Ti2AlC [P63/mmc, no. 194], In substitutional on C; r²SCAN; In Bader charge -0.91 e; local magnetic moment on In 0 μ_B; trace of the relaxation volume tensor 23.8 Å3; minimum In-Ti distance 2.47 Å; minimum In-C distance 3.09 Å